First-principles data

## Ag1 Hg3 I1 Te3 (Cm)
DFT-r2SCAN results
formation energy from the elements: -0.2 eV per atom

## B2 Rh3 Th1 (P6/mmm)
DFT-r2SCAN results
formation energy from the elements: -0.8 eV per atom

## H1 Rh3 Ti1 (Pm-3m)
DFT-r2SCAN results
formation energy from the elements: -0.6 eV per atom

## α-PbO2-type MgF2
DFT-r2SCAN results
formation energy from the elements: -3.8 eV per atom
expt.: MgF2 (rutile, P42/mnm): formation enthalpy = -1124 kJ/mol